wurtzite CdSe (No. 186), Pt$_\text{Cd}$ defect, growth conditions chosen to minimise the dopant's formation energy, chemical potentials of -0.2 eV (Pt) and -0.89 eV (Cd) referenced to the elements; r²SCAN+rVV10 with HSE06 band edges (remark: not checked against measurements); ΔH$_{f}$ (E$_{F}$ = E$_{VBM}$ + E$_{g}$/2): 2.23 eV
GaAl7N8 (Cm), Nb on Ga's site, an ordered alloy, with the pure elements as reservoirs; rev-vdW-DF2 with HSE06 band edges (remark: not checked against measurements); ΔH$_{f}$ (E$_{F}$ = E$_{VBM}$ + E$_{g}$/2): 1.09 eV; favoured charge state with the Fermi energy at the middle of the band gap: 2 e
As$_{2}$Se$_{3}$ (No. 12), Bi$_\text{Se}$ defect, 4i site, CN = 3 (As), d$_{avg}$ = 2.58 Å, each μ equal to that of the pure element; rev-vdW-DF2 with HSE06 band edges (remark: not checked against measurements); ΔH$_{f}$ (E$_{F}$ = E$_{VBM}$ + E$_{g}$/2): 0.98 eV; favoured charge state with the Fermi energy at the middle of the band gap: -1 e
Bi$_{3}$SbTe$_{6}$ (No. 166), Ta$_\text{i}$ defect, ordered compound, μ$_{i}$ set to the pure elements; DFT-HSE06 (remark: a lower state may be missing; a hybrid suits this metal reservoir poorly; not checked against measurements); ΔH$_{f}$ (E$_{F}$ = E$_{VBM}$ + E$_{g}$/2): 1.45 eV; favoured charge state with the Fermi energy at the middle of the band gap: 3 e; formation energy (charge +3, Fermi level at VBM): 0.37 eV; formation energy (charge +2, Fermi level at VBM): 0.80 eV; formation energy (charge +1, Fermi level at VBM): 1.24 eV
Ge4Se3S (P-1), interstitial W, an ordered alloy, with the pure elements as reservoirs; r²SCAN+rVV10 with HSE06 band edges (remark: a lower state may be missing; not checked against measurements); ΔH$_{f}$ (E$_{F}$ = E$_{VBM}$ + E$_{g}$/2): 3.23 eV; favoured charge state with the Fermi energy at the middle of the band gap: 0.00 e
MgAl2O4 spinel (Fd-3m), Nb on Al's site, with the pure elements as reservoirs; rev-vdW-DF2 with HSE06 band edges (remark: not checked against measurements); ΔH$_{f}$ (E$_{F}$ = E$_{VBM}$ + E$_{g}$/2): 3.36 eV; favoured charge state with the Fermi energy at the middle of the band gap: 2 e
tetragonal perovskite BaTiO$_{3}$, Sr$_\text{Ti}$ defect, each chemical potential set to the energy per atom of the pure element; DFT-HSE06 (remark: the perfect host is probably unstable at 0 K; a hybrid suits this metal reservoir poorly; not checked against measurements); ΔH$_{f}$ (E$_{F}$ = E$_{VBM}$ + E$_{g}$/2): 4.95 eV; favoured charge state with the Fermi energy at the middle of the band gap: -2 e; formation energy (charge 0, Fermi level at VBM): 6.83 eV; formation energy (charge -2, Fermi level at VBM): 8.29 eV
orthorhombic YF$_{3}$ (No. 62), P$_\text{i}$ defect, each chemical potential set to the energy per atom of the pure element; r²SCAN with HSE06 band edges (remark: a lower state may be missing; not checked against measurements); ΔH$_{f}$ (E$_{F}$ = E$_{VBM}$ + E$_{g}$/2): 6.27 eV; favoured charge state with the Fermi energy at the middle of the band gap: 1 e
GaSb, Sc$_\text{Ga}$ defect, each chemical potential set to the energy per atom of the pure element; DFT-HSE06 (remark: an unsure finite-size correction; a hybrid suits this metal reservoir poorly; not checked against measurements); ΔH$_{f}$ (E$_{F}$ = E$_{VBM}$ + E$_{g}$/2): -0.07 eV; favoured charge state with the Fermi energy at the middle of the band gap: 0.00 e; formation energy (charge 0, Fermi level at VBM): -0.07 eV
ordered Ga$_{0.75}$Al$_{0.25}$P (No. 215), Ir$_\text{Al}$ defect, ordered compound, μ$_{i}$ set to the pure elements; r²SCAN with HSE06 band edges (remark: not checked against measurements); ΔH$_{f}$ (E$_{F}$ = E$_{VBM}$ + E$_{g}$/2): 2.55 eV; favoured charge state with the Fermi energy at the middle of the band gap: -1 e
ordered Mg$_{0.5}$Zn$_{0.5}$Se (No. 115), C$_\text{Mg}$ defect, ordered compound, μ$_{i}$ set to the pure elements; DFT-HSE06 (remark: not checked against measurements); ΔH$_{f}$ (E$_{F}$ = E$_{VBM}$ + E$_{g}$/2): 7.73 eV; favoured charge state with the Fermi energy at the middle of the band gap: 1 e; formation energy (charge +2, Fermi level at VBM): 5.09 eV; formation energy (charge +1, Fermi level at VBM): 6.26 eV; formation energy (charge 0, Fermi level at VBM): 7.97 eV; formation energy (charge -1, Fermi level at VBM): 9.80 eV
ZnTe, Ca$_\text{Zn}$ defect, each chemical potential set to the energy per atom of the pure element; DFT-HSE06 (remark: not checked against measurements); ΔH$_{f}$ (E$_{F}$ = E$_{VBM}$ + E$_{g}$/2): -0.98 eV; favoured charge state with the Fermi energy at the middle of the band gap: 0.00 e; formation energy (charge 0, Fermi level at VBM): -0.98 eV
zincblende CdS, Se$_\text{S}$ defect, each chemical potential set to the energy per atom of the pure element; rev-vdW-DF2 with HSE06 band edges (remark: not checked against measurements); ΔH$_{f}$ (E$_{F}$ = E$_{VBM}$ + E$_{g}$/2): 0.20 eV; favoured charge state with the Fermi energy at the middle of the band gap: 0.00 e
ordered GeSe$_{0.25}$S$_{0.75}$ (No. 2), Nb$_\text{Ge}$ defect, ordered alloy, Wyckoff site 2i with 3 S neighbors at an average distance of 2.44 Å, chemical potentials of the pure elements; r²SCAN+rVV10 with HSE06 band edges (remark: not checked against measurements); ΔH$_{f}$ (E$_{F}$ = E$_{VBM}$ + E$_{g}$/2): -0.25 eV; favoured charge state with the Fermi energy at the middle of the band gap: 0.00 e
cubic perovskite SrTiO$_{3}$, Ir$_\text{Sr}$ defect, each chemical potential set to the energy per atom of the pure element; rev-vdW-DF2 with HSE06 band edges (remark: not checked against measurements); ΔH$_{f}$ (E$_{F}$ = E$_{VBM}$ + E$_{g}$/2): 8.12 eV; favoured charge state with the Fermi energy at the middle of the band gap: 1 e
ordered Hf$_{0.5}$Zr$_{0.5}$O$_{2}$ (No. 65), Be$_\text{Hf}$ defect, each chemical potential set to the energy per atom of the pure element; r²SCAN with HSE06 band edges (remark: not checked against measurements); ΔH$_{f}$ (E$_{F}$ = E$_{VBM}$ + E$_{g}$/2): 6.01 eV; favoured charge state with the Fermi energy at the middle of the band gap: -2 e
ordered Mg$_{0.5}$Zn$_{0.5}$O (No. 26), Co$_\text{Zn}$ defect, ordered compound, μ$_{i}$ set to the pure elements; DFT-HSE06 (remark: a hybrid suits this metal reservoir poorly; not checked against measurements); ΔH$_{f}$ (E$_{F}$ = E$_{VBM}$ + E$_{g}$/2): 0.03 eV; favoured charge state with the Fermi energy at the middle of the band gap: 0.00 e; formation energy (charge +1, Fermi level at VBM): -1.54 eV; formation energy (charge 0, Fermi level at VBM): 0.03 eV
YAl3N4 (Cm), vanadium (V, which isn't a vacancy) on Y's site, an ordered alloy, with the pure elements as reservoirs; DFT-HSE06 (remark: a hybrid suits this metal reservoir poorly; not checked against measurements); ΔH$_{f}$ (E$_{F}$ = E$_{VBM}$ + E$_{g}$/2): -0.77 eV; favoured charge state with the Fermi energy at the middle of the band gap: 1 e; formation energy (charge +2, Fermi level at VBM): -3.95 eV; formation energy (charge +1, Fermi level at VBM): -2.64 eV; formation energy (charge 0, Fermi level at VBM): -0.21 eV
In3AlAs4 (P-43m), Pb on Al's site, an ordered alloy, with the pure elements as reservoirs; rev-vdW-DF2 with HSE06 band edges (remark: not checked against measurements); ΔH$_{f}$ (E$_{F}$ = E$_{VBM}$ + E$_{g}$/2): 1.65 eV; favoured charge state with the Fermi energy at the middle of the band gap: 1 e
rhombohedral Bi$_{2}$Se$_{3}$ (No. 166), Sb$_\text{Bi}$ defect, each chemical potential set to the energy per atom of the pure element; rev-vdW-DF2 with HSE06 band edges (remark: not checked against measurements); ΔH$_{f}$ (E$_{F}$ = E$_{VBM}$ + E$_{g}$/2): 0.30 eV; favoured charge state with the Fermi energy at the middle of the band gap: 0.00 e
AlSb, vanadium replacing Al, each chemical potential set to the energy per atom of the pure element; rev-vdW-DF2 with HSE06 band edges (remark: not checked against measurements); ΔH$_{f}$ (E$_{F}$ = E$_{VBM}$ + E$_{g}$/2): 1.82 eV; favoured charge state with the Fermi energy at the middle of the band gap: 0.00 e
ordered Mg$_{0.75}$Cd$_{0.25}$Te (No. 215), Pd$_\text{Mg}$ defect, ordered compound, μ$_{i}$ set to the pure elements; r²SCAN+rVV10 with HSE06 band edges (remark: not checked against measurements); ΔH$_{f}$ (E$_{F}$ = E$_{VBM}$ + E$_{g}$/2): 3.13 eV; favoured charge state with the Fermi energy at the middle of the band gap: 0.00 e
ordered Ga$_{0.25}$Al$_{0.75}$P (No. 215), Rh$_\text{Al}$ defect, ordered compound, μ$_{i}$ set to the pure elements; rev-vdW-DF2 with HSE06 band edges (remark: not checked against measurements); ΔH$_{f}$ (E$_{F}$ = E$_{VBM}$ + E$_{g}$/2): 2.52 eV; favoured charge state with the Fermi energy at the middle of the band gap: 0.00 e
cubic Dy$_{2}$O$_{3}$, Cl$_\text{O}$ defect, growth conditions chosen to minimise the dopant's formation energy, chemical potentials of -3.86 eV (Cl) and -6.32 eV (O) referenced to the elements; r²SCAN with HSE06 band edges (remark: the guest's 4f shell is frozen; not checked against measurements); ΔH$_{f}$ (E$_{F}$ = E$_{VBM}$ + E$_{g}$/2): -0.09 eV
luzonite Ga$_{0.75}$Al$_{0.25}$As, Cd$_\text{Al}$ defect, ordered compound, μ$_{i}$ set to the pure elements; r²SCAN with HSE06 band edges (remark: not checked against measurements); ΔH$_{f}$ (E$_{F}$ = E$_{VBM}$ + E$_{g}$/2): 1.21 eV; favoured charge state with the Fermi energy at the middle of the band gap: -1 e
WO$_{3}$ (No. 14), Cd$_\text{W}$ defect, each chemical potential set to the energy per atom of the pure element; DFT-HSE06 (remark: a hybrid suits this metal reservoir poorly; not checked against measurements); ΔH$_{f}$ (E$_{F}$ = E$_{VBM}$ + E$_{g}$/2): 10.04 eV; favoured charge state with the Fermi energy at the middle of the band gap: 0.00 e; formation energy (charge +4, Fermi level at VBM): 5.67 eV; formation energy (charge +3, Fermi level at VBM): 6.35 eV; formation energy (charge +2, Fermi level at VBM): 7.24 eV; formation energy (charge +1, Fermi level at VBM): 8.59 eV
rutile MgF$_{2}$, Ir$_\text{Mg}$ defect, each chemical potential set to the energy per atom of the pure element; r²SCAN with HSE06 band edges (remark: not checked against measurements); ΔH$_{f}$ (E$_{F}$ = E$_{VBM}$ + E$_{g}$/2): 8.88 eV; favoured charge state with the Fermi energy at the middle of the band gap: 1 e
MgZn3Se4 (P-43m), Sn on Mg's site, an ordered alloy, with the pure elements as reservoirs; r²SCAN with HSE06 band edges (remark: not checked against measurements); ΔH$_{f}$ (E$_{F}$ = E$_{VBM}$ + E$_{g}$/2): 3.08 eV; favoured charge state with the Fermi energy at the middle of the band gap: 2 e
ordered Mg$_{0.125}$Zn$_{0.875}$Se (No. 216), Al$_\text{Mg}$ defect, ordered compound, μ$_{i}$ set to the pure elements; DFT-HSE06 (remark: not checked against measurements); ΔH$_{f}$ (E$_{F}$ = E$_{VBM}$ + E$_{g}$/2): 0.45 eV; favoured charge state with the Fermi energy at the middle of the band gap: 1 e; formation energy (charge +1, Fermi level at VBM): -0.80 eV
YAG (Y3Al5O12) (Ia-3d), Se on O's site, with the pure elements as reservoirs; r²SCAN with HSE06 band edges (remark: not checked against measurements); ΔH$_{f}$ (E$_{F}$ = E$_{VBM}$ + E$_{g}$/2): 7.01 eV; favoured charge state with the Fermi energy at the middle of the band gap: 0.00 e
Al$_{7}$BN$_{8}$ (No. 8), Nb$_\text{Al}$ defect, ordered alloy, 4-fold N-coordinated 4b site, mean host bond length 1.90 Å, pure-element chemical potentials; rev-vdW-DF2 with HSE06 band edges (remark: not checked against measurements); ΔH$_{f}$ (E$_{F}$ = E$_{VBM}$ + E$_{g}$/2): 2.55 eV; favoured charge state with the Fermi energy at the middle of the band gap: 2 e
1T-HfS2 (P-3m1), I on S's site, with the pure elements as reservoirs; DFT-HSE06 (remark: not checked against measurements); ΔH$_{f}$ (E$_{F}$ = E$_{VBM}$ + E$_{g}$/2): 0.67 eV; favoured charge state with the Fermi energy at the middle of the band gap: 1 e; formation energy (charge +1, Fermi level at VBM): -0.26 eV; formation energy (charge 0, Fermi level at VBM): 1.46 eV